Calculated properties

At the r2SCAN+D3(BJ) level, an antimony atom occupying a molybdenum lattice site (SbMo) (site 1 of 4) in Mo4SSe7 in P3m1, no. 156 (8.33% Sb doping) shows a unit cell dimension a of 3.337 Å, a lattice parameter c of 25.68 Å, an avg. dopant–NN distance (6 neighbors) of 2.661 Å and a volumetric strain based on volume per atom of 2.553 %. At the GGA-PBEsol level, InGaAl2O6 in Cm, no. 8 shows a unit cell dimension a of 12.44 Å, a lattice constant b of 3.086 Å, a lattice parameter c of 5.843 Å, a density of 5.072 g cm⁻³, an avg. NN distance r_NN of 1.828 Å and a lattice parameter β (conventional cell) of 102.6 degrees. At the GGA-PBE level, an antimony atom occupying a tin lattice site (SbSn) in SnSi7 in P-43m, no. 215 (1/4 substitution) shows a unit cell dimension a of 5.605 Å, an avg. dopant–NN distance (4 neighbors) of 2.588 Å and a volumetric strain based on volume per atom of -0.347 %. According to rev-vdW-DF2, CoPI in Pca21, no. 29 has a unit cell dimension a of 5.328 Å, a lattice constant b of 8.171 Å, a lattice parameter c of 5.885 Å, a density of 5.622 g cm⁻³, an avg. NN distance r_NN of 2.281 Å and a mean spacing of neighbouring layers of 8.171 Å.